DFT results

With DFT-HSE06, we obtain for AsSc2Te (R-3m) (under uniaxial strain of +2% in the [11-20] direction) a calculated energy band gap of 0.00 eV.

With r2SCAN+SOC, we obtain for Al3Hf3Pd2 (P-62m) a calculated energy band gap of 0.00 eV.

With MS-B86bl, we obtain for Al3Zr2 (Fdd2) (-2% (001) biaxial strain) a calculated energy band gap of 0.00 eV.

Calculations on Li5O4Ru (C2/m) with HSE12s yield a calculated energy band gap of 3.21 eV.

With DFT-r2SCAN, we obtain for TaWCo3 (Cc) a calculated energy band gap of 0.00 eV.

With B3LYP, we obtain for CaCu2SiTe4 (I-42m) a calculated energy band gap of 2.20 eV.

Calculations on CdHg3Mg2O6 (C2/m) with evGW0@PBEsol yield a calculated energy band gap of 3.01 eV.

Calculations on Mo5Ta6W (Immm) with DFT-HSE06 yield a calculated energy band gap of 0.00 eV.

With DFT-r2SCAN, we obtain for Ti12CO3N2 (Cmm2) (at 2.5 GPa) a calculated energy band gap of 0.00 eV.

Calculations on Cd4GeHfO8 (C2/m) with DFT-HSE06 yield a calculated energy band gap of 2.19 eV.

With DFT-HSE06, we obtain for Hf2TiSiO8 (P2/m) (at 3 GPa) a calculated energy band gap of 3.77 eV.

With HSE06+D3(BJ), we obtain for ZrTiSe4 (P2/m) (remark: doubtful: the gap is so narrow that the bands may be crossed or inverted) a calculated energy band gap of 0.07 eV.

With DFT-HSE06, we obtain for Ge4HfPt6 (P-6m2) a calculated energy band gap of 0.00 eV.

With DFT-PBEsol, we obtain for Co2NiZr2 (Immm) (-1.6% (001) biaxial strain) a calculated energy band gap of 0.00 eV.

With MVS, we obtain for Br4Cl2In2Pd (I4/mmm) a calculated energy band gap of 0.00 eV.

Calculations on PuTl3 (Pm-3m) (+3% biaxial strain in the (111) plane) with DFT (LDA) yield a calculated energy band gap of 0.00 eV.

Calculations on Hf3NbO8 (Cmmm) with MGGAC yield a calculated energy band gap of 0.00 eV.

Calculations on Bi2CdSn (Pmmn) with DFT-HSE06 yield a calculated energy band gap of 0.00 eV.

With DFT (LDA), we obtain for GeV5 (Cmmm) (+1.5% (100) biaxial strain) a calculated energy band gap of 0.00 eV.

With PBE0, we obtain for BaIn4O7 (Pmmn) a calculated energy band gap of 3.42 eV.

With r2SCANh, we obtain for MgSb4Sr4Zn (Cm) a calculated energy band gap of 1.38 eV.

Calculations on MgPbSn2Te4 (P2/m) (using the MgSn2CdTe4 cell parameters) with DFT-r2SCAN yield a calculated energy band gap of 0.00 eV.

With WC, we obtain for low-pressure BMg3N3 a calculated energy band gap of 1.31 eV.

With DFT-r2SCAN, we obtain for Al2CCd (P63/mmc) a calculated energy band gap of 0.00 eV.

Calculations on CoIn2 (Fddd) (P = 2.5 GPa) with DFT-r2SCAN yield a calculated energy band gap of 0.00 eV.

With r2SCAN+rVV10+SOC, we obtain for Au6La2Tl (P-3m1) a calculated energy band gap of 0.00 eV.

With DFT-HSE06, we obtain for Ga4HgInSe8 (P-42m) (-0.5% (001) biaxial strain) a calculated energy band gap of 0.00 eV.

With DFT (LDA), we obtain for MoNTa (P4/nmm) (under uniaxial strain of +2% in the [001] direction) a calculated energy band gap of 0.00 eV.

With HSEsol, we obtain for Ga2LaPt (Cmmm) a calculated energy band gap of 0.00 eV.

Calculations on CdGeRb2Se4 (I-4) (I-4 ordered phase, 33% dissimilar pairs) with DFT-HSE06 yield a calculated energy band gap of 1.51 eV.

With DFT-HSE06, we obtain for AlCCoFe2 (P4/mmm) (P = 6 GPa) a calculated energy band gap of 0.00 eV.

With DFT-HSE06, we obtain for AlCoMn (I4mm) (using the MnCoGa cell parameters) a calculated energy band gap of 0.00 eV.